Calculated properties

## H_i at the (011) twin boundary in NiSi (MnP structure), 1.51 solute atoms per nm²
PBEsol + Landauer transport results
remark: the same calculation in r2SCAN missed its lab check on pure metals' clean boundaries; may not be converged
specific resistance added to the clean boundary's: -0.020 fΩ m²
specific resistance: 1.76 fΩ m²
mean electron reflection probability: 50.1 %
Landauer conductance per area: 0.2843 ×10¹⁵ S/m²

## TaPt2 (Cmcm), r2SCAN structure, axes c < b < a
hybrid DFT (HSE06) results
product ρλ of resistivity and mean free path (constant mean free path, along a): 21.5 ×10⁻¹⁶ Ω m²
product ρλ of resistivity and mean free path (constant mean free path, along b): 16.4 ×10⁻¹⁶ Ω m²
product ρλ of resistivity and mean free path (constant mean free path, along c): 13.8 ×10⁻¹⁶ Ω m²
product ρλ of resistivity and mean free path (constant mean free path, from the conductivity's mean over directions): 16.7 ×10⁻¹⁶ Ω m²

## bare Co(0001) substrate, ordered monolayer of the alkyne C6H10 (R-C≡CH → RCC* + ½ H2, R = butyl), 5.44 molecules per nm², 2 per cell
optB88-vdW on rev-vdW-DF2 geometries results
remark: not checked against measurements; noisy by about 0.05 eV
work function of the uncoated surface: 5.22 eV

## polar orthorhombic (Pca21) HfO2 with Gd on 3.12% of the cation sites and Nb on 3.12% of the cation sites, stress-free, one quasi-random Hf30GdNbO64 cell, uniform polarization reversal with the polar and spacer layers swapping roles
HSE06 on r2SCAN+rVV10 geometries results
remark: not checked against measurements; may be too low, as this method's own top may lie elsewhere; another path to the same state is lower
switching barrier: 40.5 meV per formula unit

## bare C54-phase TiSi2(001), O atom (in ClMoO2; bonded to Mo, and to Ti of the surface) of reacted MoO2Cl2 (split into ClMoO2 (on Si and Ti) and Cl (on Ti)), coverage 0.64 per nm²
PBEsol ΔSCF on r2SCAN+rVV10 geometries results
remark: its lab check passed, but had no case like this; the thin slab distorts; the surface is metastable, as it has a lower form; other products may be lower
core-level O 1s binding energy (from the Fermi level, calibrated to one measured line): 530.25 eV

## gaseous nitrosyl fluoride (FNO), F atom (bonded to N), isolated molecule
HSE06 ΔSCF on r2SCAN+rVV10 geometries results
core-level F 1s binding energy (from the vacuum level, calibrated to one measured line): 691.70 eV
core-level F 1s binding-energy shift (relative to F bonded to H in gaseous HF): -2.61 eV

## copper (Fm-3m), interstitial-interstitial C–H complex, 108-site supercell, 2.73 Å apart, sharing 2 host neighbours, C beside 6 Cu, H beside 6 Cu
DFT (r2SCAN) results
change in the relaxation volume on pairing: 0.1 Å³
largest displacement of a host atom: 0.14 Å
Bader charge of C: -0.94 e
shortest C-Cu distance: 1.89 Å
Bader charge of H: -0.28 e
shortest H-Cu distance: 1.75 Å

## dehydrated a-SiO2 (strained, exposed Si sites, 1.4 free OH nm⁻²), surface O atom (bonded to Si, and to C of the adsorbate; 1.9 Å below the adsorbate-free surface's top heavy atom) beside reacted hexafluorobutadiene (inserted into a surface Si-O bond), coverage 0.69 per nm²
HSE06 ΔSCF on r2SCAN+rVV10 geometries results
remark: its lab check passed, but had no case like this; one small patch, and a learned potential made the glass; the surface is metastable, as it has a lower form; other products may be lower
core-level O 1s binding energy (from the vacuum level of the adsorbate-free surface, calibrated to one measured line): 539.15 eV
core-level O 1s binding-energy shift (relative to the substrate's own line): 0.99 eV

## monoclinic hafnium oxide, Fe substituting for Hf (FeHf), net spin 5 μB at charge +1 and 4 μB at charge 0
HISS + one-dimensional multiphonon theory with HSE06 coupling results
remark: the spin is unsure; a lower electronic state was found; the host also self-traps holes; near or past the s-wave limit, so it only shows fast capture; such values missed their lab check badly, and real capture can be far faster
direct multiphonon capture cross-section at 300 K (hole capture at charge 0): 3.9e-14 cm²

## isolated neutral Pd–Tl diatomic system, lowest electronic state found, relative to the separate atoms
scalar-relativistic ωB97M-V results
remark: not checked against measurements; lacks spin-orbit coupling, which matters here
interaction energy (1.1 Å apart): 200.4 eV
interaction energy (1.2 Å apart): 131.1 eV
interaction energy (1.3 Å apart): 86.52 eV
interaction energy (1.4 Å apart): 56.47 eV
interaction energy (1.5 Å apart): 36.32 eV
interaction energy (1.6 Å apart): 22.82 eV

## amorphous InGaZnO4 with a low mass density of 5.53 g cm⁻³, Ga atom (bonded to 4 O; 3.09 Å from the defect) at interstitial H (charge -1; as a hydroxyl; nearest metals Ga at 2.3 Å, Ga at 2.4 Å, Ga at 3.0 Å, Ga at 3.0 Å and Ga at 3.1 Å)
HSE06 on r2SCAN geometries results
remark: such values missed their lab check; a learned potential made the glass; metals trap two of the electrons, and in HSE06 such forms are almost never as stable as charge +1; includes a lasting rearrangement of the glass
quadrupole coupling C_Q of ⁷¹Ga: 17.5 MHz

## addition channel of the gas-phase WOCl4 + CH3OH reaction leading to W(CH3O)(OH)Cl4
ωB97M-V//ωB97X-D3(BJ) (ωB97X-V for some structures) results
remark: not checked against measurements
activation enthalpy at 298 K (from separated reactants, singlet path): 65.7 kJ/mol

## monoclinic gallium oxide, H–vacancy complex (H(i)–V(O)), on the O site with 3 Ga neighbours at a mean 1.91 Å, net spin 0 μB at charge +3 and 1 μB at charge +2, in a metastable form at charge +3
DFT (r2SCAN) results
remark: it has rearranged away from the named sites; one charge is never the lowest (negative U); the pair isn't bound at some charges; one vibration describes it poorly; such values missed their lab check
Huang Rhys factor (charge +3, from the geometry of charge +2): 59
effective phonon energy (charge +3, along the +3/+2 configuration coordinate): 24 meV
effective phonon energy (charge +2, along the +3/+2 configuration coordinate): 28 meV

## tungsten (Im-3m), freestanding (110) thin film (t = 0.67 nm), 3 atomic layers, with 7 H atoms/nm² adsorbed in an ordered layer on the top face, 300 K, current along [001]
DFT (r2SCAN) results
remark: not checked against measurements
ballistic conductance per width: 9.10 G₀/nm
ballistic conductance per cross-sectional area: 1.05 ×10¹⁵ S/m²
ratio to the bulk's ballistic conductance per area: 1.20
ratio to the bulk's conductivity (at the same constant relaxation time): 0.842
ratio to the clean film's ballistic conductance (along the same crystal direction): 0.824

## zinc-blende GaAs (F-43m), Be on Ga's site next to interstitial H, charge 0, C3v symmetry, local vibrational mode: the 4th highest of 4
DFT (r2SCAN) results
share of the mode's kinetic energy (on the defect's Be): 0.86
angle of the motion from a ⟨111⟩ direction (for the defect's Be): 1 degrees

## thermal ALD of Mo on Mo(110) from MoO2(acac)2, then CH3CH2I, then H2, doses: 10 Pa for 2 s then 100 Pa for 10 s then 100 Pa for 10 s, with 5 s purges, acac: acetylacetonate
a mean-field microkinetic model on optB88-vdW//rev-vdW-DF2 (worse than guessing on published processes) results
remark: this model missed its lab check; the model has no sink for the precursor's carbon, so any that stays limits growth; no growth of Mo, with solid C favoured; that may be false, as this functional puts deposition too far uphill
net Mo growth per cycle (100 °C): 0.00 atoms/nm²
net Mo growth per cycle (200 °C): 0.00 atoms/nm²
net Mo growth per cycle (300 °C): 0.00 atoms/nm²
net Mo growth per cycle (400 °C): 0.00 atoms/nm²

## c-silicon, Rh at a substitutional site (RhSi), in its lowest form at each charge
DFT (r2SCAN) results
lowest principal value of the elastic dipole (positive if it expands the crystal) (charge 0): -5.3 eV
middle principal value of the elastic dipole (positive if it expands the crystal) (charge 0): -4.5 eV
highest principal value of the elastic dipole (positive if it expands the crystal) (charge 0): 3.3 eV

## c-boron phosphide, Ti substituting for B (TiB), charge +1, Ti relaxed off the site, no free-carrier scattering, 1e20 defects/cm³, 300 K, relaxation-time approximation
PBEsol (partly with r2SCAN force constants) + T-matrix and Boltzmann transport results
remark: the same calculation in r2SCAN missed its lab check on dopants that give free carriers; from a small supercell, whose images affect the defect strongly
phonon frequency (below which 50% of the heat is carried): 2.6 THz
phonon mean free path (below which 50% of the heat is carried): 940 nm

## MgAl2O4 spinel (Fd-3m), Re on Mg's site
hybrid DFT (HSE06) results
remark: this charge state isn't settled
distance from the Re atom to its nearest neighbour, O (charge -1): 1.92 Å
displacement of the Re atom from the lattice site (charge -1): 0.48 Å
distance from the Re atom to its nearest neighbour, O (charge -2): 1.93 Å
displacement of the Re atom from the lattice site (charge -2): 0.68 Å

## bare anatase TiO2(101), ligand transfer O* + Hhfac → O-H* + hfac*, which hands hfac to a top Ti atom (originally bonded to 5 O), 1.55 nm² cell
HSE06-D3(BJ)//r2SCAN+rVV10 results
remark: not checked against measurements
adsorption energy before reaction (negative if bound): -0.97 eV
reaction energy (from the separated reactants to the product): -1.07 eV
reaction energy (from the separated reactants to the product, in the surface's lowest form found): -1.47 eV

## isolated neutral Al–Zn diatomic system, lowest electronic state found, spin-unrestricted
scalar-relativistic r2SCAN results
net number of unpaired spins (2 Å apart): 1
net number of unpaired spins (2.2 Å apart): 1
net number of unpaired spins (2.4 Å apart): 1

## Hf0.5Zr0.5O2 in the tetragonal P42/nmc structure with Sc replacing 12.5% of the cations, charge-balanced by vacancies on 3.12% of the O sites, clamped to the polar phase's (111) plane at +2% biaxial strain, in its own lowest orientation, one quasi-random Hf14Zr14Sc4O62 cell
r2SCAN+rVV10 results
remark: the tetragonal cell is distorted, and is tetragonal only on average
volume per cation site: 33.65 Å³
mean in-plane stress (positive if tensile): 2.8 GPa

## capacitor at V = 0 (film: wurtzite Al0.67Sc0.33N (0001), both electrodes: HfN (111) with Hf termination), 8 cation planes thick, ordered alloy with zigzag chains of the rarer cation, rock-salt HfN strained to fit the film, abrupt single-domain model
PBEsol in Quantum ESPRESSO on r2SCAN+rVV10 geometries results
remark: not checked against measurements; a band edge is near the Fermi level in r2SCAN+rVV10, so carriers may spill into the film
out-of-plane electric field in the film (negative if it opposes the polarization): -2.3 MV/cm

## e + CoClBr2 → Br + CoClBr+ + 2e (dissociative ionization, gas phase)
r2SCAN-D4//ωB97X-D3(BJ) results
remark: not checked against measurements
thermochemical threshold energy at 0 K: 11.79 eV